formula & symmetry & method & result \\
\hline
AgLaAs2 & P4/nmm & r2SCAN & V/N 22.7 Å³/atom \\
HP2O2F3 & P-1 & r2SCAN+D4 & formation enthalpy -2.00 eV per atom \\